Simulation summary

| Formula | Symmetry | Theory | Deinsertion voltage for the most easily removed sodium atom [V] | V(pristine) − V(with one vacancy) for the most weakly bound Na atom [Å3] | Sodium binding energy (weakest-bound atom) [eV] | Change in total magnetization of the cell upon extraction of one sodium atom [μB] | Onset potential for sodium extraction [V] |
|---|---|---|---|---|---|---|---|
| tetragonal Na2Zn2O3 | P4_32_12, #96 | DFT-r2SCAN | 3.48 | 1.1 | 3.48 | 0.94 | 3.48 |